Computed values

compound & symmetry & case & functional & remark & result \\
\hline
ordered MoSe1.5Te0.5 & P3m1, trigonal & neutral Mo-on-Se antisite (site 2 of 3), 24-atom host supercell, chemical potentials taken from the elemental phases & LAK & doubtful: it includes the strain energy of another functional's geometry & formation energy 4.6 eV \\
BaSr2Si3O9 & R3m, rhombohedral & - & rigid-ion Morse (force field) & - & transverse speed of sound in a polycrystal 3.560 km/s; elastic Debye temperature 521.8 K \\
NiCuAl3 & R3m, rhombohedral & (11-20)-oriented surface, thickness t = 6.9 Å & HISS & doubtful: it includes the strain energy of another functional's geometry & surface energy 1.5 J/m2 \\
SbAsTe3 & Pnma, orthorhombic & - & TASK & - & hole mass (harmonic mean over directions) 0.277 m_e \\
CaLaRh4In2 & P-6m2, hexagonal & - & HSE06 hybrid DFT & - & calculated band gap 0.0 eV \\
Ca6Si2O & P2_1/c, monoclinic & Hf atom occupying a Ca lattice site (site 1 of 3), site fraction 1/24 & TM & doubtful: the moment doesn't fit the electron count, so bands are partly filled on this k-mesh & net spin moment of the cell 0.972 μB; largest spin moment on one atom 0.252 μB \\
In4Al2PAs5 & P3m1, trigonal & neutral Al-on-As antisite (site 5 of 5), 36 atoms per supercell & mBEEF & doubtful & net spin moment of the cell 0.249 μB; largest spin moment on one atom 0.018 μB \\
V6MoAl & Amm2, orthorhombic & Si atom occupying an Al lattice site, site fraction 1/4 & r2SCAN meta-GGA & - & density of states within about 0.4 eV of the Fermi level 1.044 states/eV per atom \\
TaW5Mo6 & Immm, orthorhombic & neutral Mo-on-W antisite (site 2 of 3), 24 atoms per supercell & r2SCAN meta-GGA & - & density of states within about 0.4 eV of the Fermi level 0.459 states/eV per atom \\
ScCoSn4 & Fmmm & neutral H interstitial, 24-atom cell & r2SCAN meta-GGA & - & largest shift of a host atom 0.327 Å \\
Ta2Zn3Al3 & Pmmm, orthorhombic & neutral Al-on-Ta antisite, 32 atoms per supercell & HISS & - & density of states within about 0.4 eV of the Fermi level 0.242 states/eV per atom \\
NiAgCu2 & I4/mmm & (100) surface, 9.3 Å film & r2SCAN+rVV10 & - & work function 4.7 eV \\
HfZr4SSe9 & Cm, monoclinic & - & r2SCAN+D3(BJ) & - & formation energy -1.6 eV/atom \\
TiV3N4 & Pm-3m, cubic & - & r2SCAN meta-GGA & doubtful: the cell and its end members may not have kept one structure & energy of mixing from TiN and VN in the Fm-3m structure 1.152 meV/atom \\
Sb2SSe2 & R-3m, rhombohedral & 2D sheet, N = 2 layers & HSE06+D3 & - & mean distance to the nearest neighbour 2.787 Å; height between the outermost atoms 16.23 Å; mean spacing of the layers 9.616 Å \\
La6Ag5Al & Cmmm, orthorhombic & (100)-oriented surface, thickness t = 7.9 Å & r2SCAN meta-GGA & - & work function 3.0 eV \\
LiBSe2 & I-42d & - & MACE-MPA-0 (machine-learned potential) & - & volume 18 Å³/atom \\
Cd4HgSSe4 & Imm2, orthorhombic & - & PET-OMat-S (machine-learned potential) & - & volume 29 Å³/atom \\
MgBe2Hg9S6Te6 & Cm, monoclinic & - & HSE12+SOC & - & energy of mixing from BeHg3S2Te2 and MgHg3S2Te2 in the R3m structure -6.161 meV/atom \\
NpSeO5 & P2_1/m, monoclinic & 2D sheet, N = 2 layers & rVV10 & doubtful: the cells may be in different spin or electronic states, so their differences needn't come from the stated change & mean distance to the nearest neighbour 1.760 Å; height between the outermost atoms 8.717 Å \\
NaAcPb2S4 & I4/mmm, tetragonal & (100)-oriented surface, thickness t = 8.9 Å & BEEF-vdW & doubtful: it includes the strain energy of another functional's geometry & surface energy 0.4 J/m2 \\
Mo2CrMn3 & R-3m, rhombohedral & W atom occupying a Mo lattice site, site fraction 1/8 & r2SCAN meta-GGA & doubtful: the cells may be in different spin or electronic states, so their differences needn't come from the stated change & substitution energy -2.3 eV \\
Sc3GeS2 & P-3m1, trigonal & - & DFT-LDA & - & density of states within about 0.2 eV of the Fermi level 0.408 states/eV per atom \\
In2Ga2N3As & R3m & - & HSE06 hybrid DFT & - & density of states within about 0.4 eV of the Fermi level 0.054 states/eV per atom \\